Na2NiCuAs2 (#187) by AM05 => formation energy per atom -0.16 eV per atom
TaWCo8Cu2 (P-4m2), 1 + 1 superlattice by PET-OMat-S (machine-learned potential) => formation energy per atom 0.02 eV per atom
ZrMoSe4 (#8) by HSE06+D3(BJ) (remark: doubtful: it includes the strain energy of another functional's geometry) => formation energy per atom -0.93 eV per atom
U2BiSbTe2 (#115), (1,1) superlattice by MACE-MPA-0 (machine-learned potential) => formation energy per atom -0.48 eV per atom
Ta2Pd5Ir5 (#10), (1,1) superlattice by hybrid DFT (HSE06) => formation energy per atom -0.33 eV per atom
Pd4Si (#65) by WC (remark: doubtful: it includes the strain energy of another functional's geometry) => formation energy per atom -0.46 eV per atom
Mg4CoCu3 (#123) by PET-OMat-S (machine-learned potential) => formation energy per atom -0.02 eV per atom
CaAu2Sn2 (C2/m) by hybrid DFT (HSE06) => formation energy per atom -0.48 eV per atom
MnCoN2 (#115), (4,4) superlattice by optB86b-vdW (remark: doubtful: it includes the strain energy of another functional's geometry) => formation energy per atom -0.30 eV per atom
Sr2Y2Cu2SeSTe4 (Amm2) by DFT (r2SCAN) => formation energy per atom -1.57 eV per atom
K2CAs2 (#12) by DFT (r2SCAN) => formation energy per atom -0.13 eV per atom
BaFeCoP2 (#119) by DFT (r2SCAN) => formation energy per atom -0.82 eV per atom